strontium aluminum hafnium oxide (SrAl₂HfO₆) [I4̄2m, #121] | DFT-LDA | hole mass (harmonic mean over directions): 0.964 m_e
NaPt2S3 [R-3m] | GGA-PBEsol | hole mass (harmonic mean over directions): 1.232 m_e | shear modulus (Hill average): 17.21 GPa | Young's modulus (Hill average): 45.19 GPa | elastic constant C11: 106.9 GPa | elastic constant C12: 37.45 GPa
Ge₂TiSnO₆ [P4mm, #99] | WC | hole mass (harmonic mean over directions): 0.749 m_e
Ag₅PS₄Cl₂ [Amm2, #38] | RPBE (remark: doubtful) | hole mass (harmonic mean over directions): 1.387 m_e
ordered AlP₀.₂₅As₀.₇₅ [Cm, #8], cell parameters taken from Ga₄PAs₃ | rSCAN | hole mass (harmonic mean over directions): 0.290 m_e
HfGeO₄ [P4̄m2, #115] | LAK (remark: doubtful) | hole mass (harmonic mean over directions): 1.706 m_e
scandium indium nitride (Sc₅InN₆) [C2/m, #12] | GGA-PBEsol | hole mass (harmonic mean over directions): 0.524 m_e | shear modulus (Hill average): 145.2 GPa | Young's modulus (Hill average): 353.1 GPa | Poisson's ratio (Hill average): 0.216 | longitudinal speed of sound in a polycrystal: 8.819 km/s
magnesium zinc gallium oxide (MgZnGa₄O₈) [F4̄3m, #216] | GGA-PBE (remark: doubtful) | hole mass (harmonic mean over directions): 2.342 m_e
ordered Sn₀.₅Si₀.₅O₂ [P2₁, #4] | PBEsol+D3(BJ) (remark: doubtful) | hole mass (harmonic mean over directions): 5.194 m_e
Sr2Hf2O5Te [I422] | r2SCAN meta-GGA | hole mass (harmonic mean over directions): 0.384 m_e
matlockite-type CaFCl, +3.6% biaxial strain parallel to (100) | AM05 (remark: doubtful) | hole mass (harmonic mean over directions): 1.481 m_e
cadmoselite (CdSe) | PBE+D4 | hole mass (harmonic mean over directions): 0.181 m_e; vs measured: hole mass = 0.6 m_e
OsPSb [Pmn2₁, #31] | BLYP | hole mass (harmonic mean over directions): 0.842 m_e
LaScSi₂O₇ [C2, #5], +2.4% biaxial strain parallel to (010) | r2SCAN meta-GGA | hole mass (harmonic mean over directions): 2.364 m_e | energy relative to the unstrained cell: 10.98 meV/atom | mean in-plane stress, positive in tension: 5.890 GPa
rubidium magnesium yttrium arsenide (RbMg₄YAs₄) [P2/m, #10] | GGA-PBEsol | hole mass (harmonic mean over directions): 0.220 m_e
TiSiC2 [P3m1] | GGA-PBEsol | hole mass (harmonic mean over directions): 0.568 m_e
lanthanum lead titanium oxide (La₂PbTiO₆) [R3̄, #148] | PBE+U | hole mass (harmonic mean over directions): 0.952 m_e | shear modulus (Hill average): 41.87 GPa | Young's modulus (Hill average): 109.1 GPa | elastic constant C11: 195.6 GPa | elastic constant C12: 93.31 GPa
Ga8TeSe7 [P3m1] | PBE+D3(BJ) | hole mass (harmonic mean over directions): 0.273 m_e
LiAuCl2 [R-3m], on the lattice of LiAgCl2 | GGA-PBE | hole mass (harmonic mean over directions): 0.992 m_e
sodium platinum palladium carbide (Na₄PtPdC₄) [P3̄m1, #164] | GGA-PBEsol (remark: doubtful) | hole mass (harmonic mean over directions): 0.627 m_e
Mg2Ti3O8 [P63mc] | GGA-PBE (remark: doubtful) | hole mass (harmonic mean over directions): 3.754 m_e
CsGeI₃ [P4/mbm, #127] | LAK | hole mass (harmonic mean over directions): 0.049 m_e
zinc blende AlAs, ε = +2.4% along [001], all other strain components zero | GGA-PBE | hole mass (harmonic mean over directions): 0.220 m_e | energy relative to the unstrained cell: 4.254 meV/atom | uniaxial stress, positive in tension: 2.443 GPa
ZnSc₂SiO₆ [I4/m, #87], at 8 GPa | GLLB-SC (remark: doubtful) | hole mass (harmonic mean over directions): 1.470 m_e
Sr2ZnH6 [I4/mmm] | GGA-PBEsol | hole mass (harmonic mean over directions): 0.250 m_e
barium calcium tin oxide (BaCaSn₂O₆) [P4/mmm, #123] | GGA-PBEsol (remark: doubtful) | hole mass (harmonic mean over directions): 0.981 m_e
Ga4Al2P5Sb [Cm], +1.6% biaxial strain in the (010) plane, other dimensions held | vdW-DF-C09 | hole mass (harmonic mean over directions): 0.190 m_e
Ge2SSe [Pmn21] | r2SCAN meta-GGA | hole mass (harmonic mean over directions): 0.298 m_e
ordered WSe₁.₇₅Te₀.₂₅ [Cm, #8], uniaxial [010] strain of +1.6% | GFN1-xTB (tight binding) | hole mass (harmonic mean over directions): 0.867 m_e | energy relative to the unstrained cell: 2.573 meV/atom | uniaxial stress, positive in tension: 2.668 GPa
ordered MoSe₁.₅Te₀.₅ [P3m1, #156], ε = +1% along [112̄0], all other strain components zero | PBE+D3(BJ) | hole mass (harmonic mean over directions): 1.097 m_e | energy relative to the unstrained cell: 0.985 meV/atom | uniaxial stress, positive in tension: 1.653 GPa
K₂O₆BrCl [R3m, #160], ε = +3.6% along [11̄00], all other strain components zero | GGA-PBEsol | hole mass (harmonic mean over directions): 2.475 m_e | energy relative to the unstrained cell: 2.344 meV/atom | uniaxial stress, positive in tension: 1.141 GPa
β-SiBr₄ | rev-vdW-DF2 | hole mass (harmonic mean over directions): 2.676 m_e